Simulation summary

GeSi7 [No. 215]; time-dependent LDA; main EELS peak energy (TDDFT) 16.6 eV
ThCr2Si2-type Ir2YSi2; time-dependent r²SCAN; main EELS peak energy (TDDFT) 20.9 eV
Al5Te4Se4 [No. 216]; time-dependent r²SCAN; main EELS peak energy (TDDFT) 16.9 eV
Ca3Mo2O7 [Cmc21]; time-dependent r²SCAN; main EELS peak energy (TDDFT) 36.8 eV
MgNb2O6 [Pbcn]; time-dependent r²SCAN; main EELS peak energy (TDDFT) 25.2 eV
Ir2InO6 [No. 11]; time-dependent r²SCAN; main EELS peak energy (TDDFT) 29.8 eV
FeCu2GeS4 [No. 31]; time-dependent r²SCAN; main EELS peak energy (TDDFT) 19.8 eV
alpha-Al2O3 [R-3c]; time-dependent r²SCAN; main EELS peak energy (TDDFT) 25.9 eV
Ru2CaSiC [No. 63]; time-dependent r²SCAN; main EELS peak energy (TDDFT) 19.5 eV
Cs2ReCl6 [Fm-3m]; time-dependent r²SCAN; main EELS peak energy (TDDFT) 23.4 eV
TbZrB4 [P6/mmm]; time-dependent r²SCAN; main EELS peak energy (TDDFT) 19.7 eV
InCu2BS4 [No. 82]; time-dependent r²SCAN; main EELS peak energy (TDDFT) 19.8 eV
UH8C6O6 [No. 2]; time-dependent r²SCAN; main EELS peak energy (TDDFT) 22.4 eV
CrMnB3 [Cmcm]; time-dependent r²SCAN; main EELS peak energy (TDDFT) 25.2 eV
Au4Cs3 [No. 71]; time-dependent r²SCAN; main EELS peak energy (TDDFT) 23.3 eV
MnCr2Mo3B4 [No. 6]; time-dependent r²SCAN; main EELS peak energy (TDDFT) 25.7 eV
MnIrBr6 [C2/m]; time-dependent r²SCAN; main EELS peak energy (TDDFT) 20.8 eV
Ru2Y5O12 [No. 12]; time-dependent r²SCAN; main EELS peak energy (TDDFT) 36.8 eV
Fe8Si [No. 139]; time-dependent r²SCAN; main EELS peak energy (TDDFT) 23.4 eV
CuZr4S8 [F-43m]; time-dependent r²SCAN; main EELS peak energy (TDDFT) 20.4 eV
Ir2Y5O12 [No. 12]; time-dependent r²SCAN; main EELS peak energy (TDDFT) 37.0 eV
RuBa2LiO6 [No. 225]; time-dependent r²SCAN; main EELS peak energy (TDDFT) 28.2 eV
K3LiIrO4 [C2/c]; time-dependent r²SCAN; main EELS peak energy (TDDFT) 30.9 eV
Ir2ScB2 [No. 70]; time-dependent r²SCAN; main EELS peak energy (TDDFT) 23.5 eV